| formula | symmetry | theory | plasma frequency of the Drude term [eV] |
|---|---|---|---|
| AlCo6Mn5 | Cmmm | r²SCAN, from the optical spectrum | 2.93 |